DFT results

At the r²SCAN level, ScTiPd4 (space group Cmcm, orthorhombic) shows a ⟨q_Bader⟩(Sc) of 1.63 e, a ⟨q_Bader⟩(Ti) of 1.50 e and a ⟨q_Bader⟩(Pd) of -0.78 e.
At the r2SCAN+U level, brownmillerite Sr2Fe2O5 (space group Pbcm, orthorhombic) shows a ⟨q_Bader⟩(Sr) of 1.60 e, a ⟨q_Bader⟩(Fe) of 1.80 e and a ⟨q_Bader⟩(O) of -1.36 e.
At the r²SCAN level, CaYMg2Au4 (space group P4/mmm, tetragonal) shows a ⟨q_Bader⟩(Ca) of 1.40 e, a ⟨q_Bader⟩(Y) of 1.78 e, a ⟨q_Bader⟩(Mg) of 1.54 e and a ⟨q_Bader⟩(Au) of -1.57 e.
At the r2SCAN+rVV10 level, C11H10O3N2S (space group Cm, monoclinic) shows a ⟨q_Bader⟩(C) of 0.45 e, a ⟨q_Bader⟩(H) of 0.07 e, a ⟨q_Bader⟩(O) of -1.18 e, a ⟨q_Bader⟩(N) of -1.29 e and a ⟨q_Bader⟩(S) of 0.36 e.
According to r2SCAN+rVV10, RbNa2LiCl4 (space group Cmcm) has a ⟨q_Bader⟩(Rb) of 0.86 e, a ⟨q_Bader⟩(Na) of 0.88 e, a ⟨q_Bader⟩(Li) of 0.89 e and a ⟨q_Bader⟩(Cl) of -0.88 e.
At the r²SCAN level, ZrTi5N4 (space group C2/m) shows a ⟨q_Bader⟩(Zr) of 1.94 e, a ⟨q_Bader⟩(Ti) of 1.17 e and a ⟨q_Bader⟩(N) of -1.95 e.
According to r2SCAN+rVV10, YGaBr (space group P-3m1) has a ⟨q_Bader⟩(Y) of 1.76 e, a ⟨q_Bader⟩(Ga) of -0.99 e and a ⟨q_Bader⟩(Br) of -0.77 e.
According to r²SCAN, Sc3Mo2Si3 (space group P63/mcm) has a ⟨q_Bader⟩(Sc) of 1.39 e, a ⟨q_Bader⟩(Mo) of 0.13 e and a ⟨q_Bader⟩(Si) of -1.41 e.
According to r²SCAN, TlCaO2Br (space group P21/m, monoclinic) has a ⟨q_Bader⟩(Tl) of 1.47 e, a ⟨q_Bader⟩(Ca) of 1.61 e, a ⟨q_Bader⟩(Br) of -0.70 e and a ⟨q_Bader⟩(O) of -1.19 e.
According to r2SCAN+U, SrCa7Mn8O21 (space group P1) has a ⟨q_Bader⟩(Sr) of 1.59 e, a ⟨q_Bader⟩(Ca) of 1.59 e, a ⟨q_Bader⟩(Mn) of 1.79 e and a ⟨q_Bader⟩(O) of -1.29 e.
At the r2SCAN+rVV10 level, Rb3Ag2Br7 (space group I4/mmm, tetragonal) shows a ⟨q_Bader⟩(Rb) of 0.87 e, a ⟨q_Bader⟩(Ag) of 0.65 e and a ⟨q_Bader⟩(Br) of -0.56 e.
According to r²SCAN, Mg4ZnSn3 (space group P4/mmm, tetragonal) has a ⟨q_Bader⟩(Mg) of 1.47 e, a ⟨q_Bader⟩(Zn) of -1.73 e and a ⟨q_Bader⟩(Sn) of -1.39 e.
At the r²SCAN level, Na2TcH9 (space group P-62m, hexagonal) shows a ⟨q_Bader⟩(Na) of 0.88 e, a ⟨q_Bader⟩(Tc) of 0.96 e and a ⟨q_Bader⟩(H) of -0.30 e.
At the r²SCAN level, ordered CaIn0.75Ga0.25 (space group P4/mmm, tetragonal) shows a ⟨q_Bader⟩(Ca) of 1.31 e, a ⟨q_Bader⟩(In) of -1.28 e and a ⟨q_Bader⟩(Ga) of -1.38 e.
At the r²SCAN level, RbLiMg(BH4)4 (space group Aea2) shows a ⟨q_Bader⟩(Rb) of 0.89 e, a ⟨q_Bader⟩(Li) of 0.91 e, a ⟨q_Bader⟩(Mg) of 1.72 e, a ⟨q_Bader⟩(B) of 1.79 e and a ⟨q_Bader⟩(H) of -0.67 e.
At the r²SCAN level, Ca3Au4P2 (space group C2/m, monoclinic) shows a ⟨q_Bader⟩(Ca) of 1.48 e, a ⟨q_Bader⟩(Au) of -0.73 e and a ⟨q_Bader⟩(P) of -0.76 e.
At the r²SCAN level, Bi4V2O11 (space group P21) shows a ⟨q_Bader⟩(Bi) of 1.99 e, a ⟨q_Bader⟩(V) of 2.25 e and a ⟨q_Bader⟩(O) of -1.13 e.
At the r²SCAN level, Y7Au2S2 (space group Imm2, orthorhombic) shows a ⟨q_Bader⟩(Y) of 1.34 e, a ⟨q_Bader⟩(Au) of -2.83 e and a ⟨q_Bader⟩(S) of -1.72 e.
At the r²SCAN level, Cu8Zn2Si (space group C2/m, monoclinic) shows a ⟨q_Bader⟩(Cu) of -0.06 e, a ⟨q_Bader⟩(Zn) of 0.20 e and a ⟨q_Bader⟩(Si) of 0.06 e.
According to r²SCAN, Cu2HgMnSe4 (space group I-42m, tetragonal) has a ⟨q_Bader⟩(Cu) of 0.51 e, a ⟨q_Bader⟩(Hg) of 0.41 e, a ⟨q_Bader⟩(Mn) of 1.10 e and a ⟨q_Bader⟩(Se) of -0.63 e.
At the r²SCAN level, Ba2CoPdN (space group P4/mmm, tetragonal) shows a ⟨q_Bader⟩(Ba) of 1.23 e, a ⟨q_Bader⟩(Co) of 0.22 e, a ⟨q_Bader⟩(Pd) of -1.16 e and a ⟨q_Bader⟩(N) of -1.51 e.
According to r²SCAN, V3Rh (space group Pm-3n) has a ⟨q_Bader⟩(V) of 0.68 e and a ⟨q_Bader⟩(Rh) of -2.03 e.
At the r2SCAN+rVV10 level, C10H8BrNO2 (space group P-1, triclinic) shows a ⟨q_Bader⟩(C) of 0.24 e, a ⟨q_Bader⟩(H) of 0.20 e, a ⟨q_Bader⟩(O) of -1.25 e, a ⟨q_Bader⟩(N) of -1.34 e and a ⟨q_Bader⟩(Br) of -0.13 e.
At the r²SCAN level, LaPtCuSn2 (space group P21/m, monoclinic) shows a ⟨q_Bader⟩(La) of 1.60 e, a ⟨q_Bader⟩(Pt) of -1.52 e, a ⟨q_Bader⟩(Cu) of -0.39 e and a ⟨q_Bader⟩(Sn) of 0.15 e.